{"compound": "TiRhCu", "space_group": "I4mm", "method": "HISS", "density of states N(E) averaged over approximately EF ± 0.4 eV [states/eV per atom]": 0.186}
{"compound": "TiRh₂Al₈", "space_group": "Immm", "system": "neutral Al vacancy defect (VAl) (next to 7 Al, 3 Rh and 1 Ti), 33-atom cell", "method": "r²SCAN+SOC", "density of states N(E) averaged over approximately EF ± 0.4 eV [states/eV per atom]": 0.399}
{"compound": "Sc₄Ru₂NiGa", "space_group": "R3̄m", "system": "neutral Ga vacancy defect (VGa), 32-atom cell", "method": "HSE03", "density of states N(E) averaged over approximately EF ± 0.4 eV [states/eV per atom]": 0.441}
{"compound": "Ca₂Pd₃Au", "space_group": "R3̄m", "system": "neutral Ca on the Au site (CaAu), 24-atom cell", "method": "hybrid DFT (HSE06)", "density of states N(E) averaged over approximately EF ± 0.4 eV [states/eV per atom]": 0.303}
{"compound": "Ta₂NbHfO₈", "space_group": "Pmmm", "method": "DFT (r2SCAN)", "density of states N(E) averaged over approximately EF ± 0.4 eV [states/eV per atom]": 0.399}
{"compound": "Ca₆O₅F", "space_group": "C2/m", "system": "Se on the O site (SeO) (site 3 of 3), 1 in 15", "method": "BEEF-vdW", "density of states N(E) averaged over approximately EF ± 0.4 eV [states/eV per atom]": 0.216}
{"compound": "CaZr₂Pd₉", "space_group": "P4/mmm", "system": "Mo on the Zr site (MoZr), 1 in 4", "method": "hybrid DFT (HSE06)", "density of states N(E) averaged over approximately EF ± 0.4 eV [states/eV per atom]": 0.209}
{"compound": "Sr₃Zr₂RuO₉", "space_group": "P4/mmm", "system": "neutral native Ru interstitial (Ruᵢ), 30-atom cell", "method": "r²SCAN+D3(BJ)-ATM", "density of states N(E) averaged over approximately EF ± 0.4 eV [states/eV per atom]": 0.219, "spin polarisation in the vicinity of the Fermi level [%]": -86.54, "net spin magnetic moment per cell [μB]": 4.081, "maximum site-projected spin moment [μB]": 1.079}